Simulation summary

compound & symmetry & method & bulk modulus [GPa] \\
\hline
MgAl$_2$SiP$_4$ & I-42m, No. 121 & r²SCAN & 85 \\